1. encounter complex of Si(CH3)3(OCH3) and Si(OH)(OSiH3)3 on the gas-phase pathway to Si(CH3)3(OSi(OSiH3)3) and CH3OH, singlet; second reactant: a molecular model of a lone silanol; surface modeled: silica: r2SCAN-D4//ωB97X-D3(BJ) (remark: not checked against measurements) enthalpy at 298 K relative to the separated reactants -43.6 kJ/mol
2. Al_W defect in an MIM stack of amorphous SiO2 between W(110) electrodes with an excess of 1.8 O/nm², in the electrode's outer plane at interface 1, at a site bonded to 2 O + 8 W, 8.8×10¹³ per cm²: HSE (remark: one site in one model) Bader charge of the Al atom 1.62 e
3. CNH2(a) → CNH(a) + H(a) on the Ru(10-11) facet: harmonic transition-state theory on rev-vdW-DF2 (remark: this method missed its lab check on barriers) log10 of the forward rate constant in s⁻¹ (200 °C) 3.0, log10 of the forward rate constant in s⁻¹ (300 °C) 4.9, log10 of the forward rate constant in s⁻¹ (400 °C) 6.2, log10 of the backward rate constant in s⁻¹ (300 °C, per site at unit coverages) 1.9
4. NbHCp adsorbed on Si-terminated NbSi2(10-12): rev-vdW-DF2 shortest bond from adsorbate Nb to surface Si 2.56 Å, shortest bond from adsorbate Nb to surface Nb 2.89 Å, shortest bond from adsorbate H to surface Nb 1.97 Å, longest Nb-C bond length within the adsorbate 2.45 Å, longest C-C bond length within the adsorbate 1.43 Å, Nb-H bond length within the adsorbate 1.86 Å
5. an SnS-type monolayer of SnS, at -2% biaxial strain, relaxed from a polar start: PBEsol with spin-orbit coupling (remark: not checked against measurements; it has no polar well) valence band maximum relative to the vacuum above (at 0.75 of the way from Γ to X) -4.404 eV, conduction band minimum relative to the vacuum above (at Γ) -3.278 eV
6. gaseous GeH3Cl⁻, doublet, anion of: chlorogermane: ωB97X-D3(BJ) shortest Ge-H distance (center to ligand) 1.558 Å, longest Ge-H distance (center to ligand) 1.615 Å, Ge-Cl distance 2.647 Å, smallest Cl-Ge-H angle 94 degrees, largest Cl-Ge-H angle 155 degrees, smallest H-Ge-H angle 101 degrees
7. Ti(NH2)I4(a) → TiI4(a) + NH2(a), TiN(100), N/Ti termination: harmonic transition-state theory on rev-vdW-DF2 (remark: this method missed its lab check on barriers; an adsorbed state has a lower form, perhaps behind a barrier; a lower minimum than the products' lies just after the saddle) log10 of the backward rate constant in s⁻¹ (300 °C, per site at unit coverages) 13.1
8. clean InP(110), reaction GaCl(g) → GaCl* (adsorption of a growth species), 1.47 nm² cell: r2SCAN+rVV10 (remark: its k-points omit Γ, so the gap may be too wide) highest occupied level of the slab (before adsorption, relative to vacuum) -5.62 eV, lowest unoccupied level of the slab (before adsorption, relative to vacuum) -3.66 eV, highest occupied level of the slab (with the molecule adsorbed, relative to vacuum) -5.55 eV, lowest unoccupied level of the slab (with the molecule adsorbed, relative to vacuum) -3.68 eV